Computed values

formula	space group	case	functional	remark	conduction-band effective mass [mₑ]
C<sub>6</sub>H<sub>6</sub>N<sub>2</sub>O<sub>4</sub>Se	Cc	-	r2SCAN+D3(BJ)	-	4.22
nickel selenite	Pnma	(001) biaxial strain, ε = -4.5%	r2SCAN+rVV10	not the ground state; doubtful	2.37
V2MoO8	Cmm2	-	SCAN	-	0.93
Al3GaSe6	Cm	-	HSE06	doubtful	0.40
Ag5 Cl1 Se2	C2/m	-	mTASK	-	0.27
ScBr2I	C2/m	-	rev-vdW-DF2	-	1.17
CaSnTe2	P4/mmm	-	GLLB-SC	-	0.11
AgTeO3	P21/m	-	EV93	-	4.06
Ag1 Br2 Fe1 I2	C2	-	r2SCAN+rVV10	-	4.97
C14H8O2	P21/c	at 0.5 GPa	rVV10	-	2.56
C12H8AgN5O3	C2	-	r2SCAN+D3(BJ)-ATM	-	2.55
Co1 In2 O6 Ti1	R3	-	r²SCAN	doubtful	0.68
sulfur	Pnnm	at a pressure of 6 GPa	r2SCAN+D3(BJ)	-	0.44
Mn2 Se4 Si1	I-42m	-	PBEsol+SOC	-	1.14
C<sub>3</sub>H<sub>7</sub>NO<sub>2</sub>Te	P2<sub>1</sub>2<sub>1</sub>2<sub>1</sub>	-	HSE06+D3(BJ)	-	2.68
cadmium dolomite (MgCdC<sub>2</sub>O<sub>6</sub>)	-	-	GGA-PBEsol	-	0.92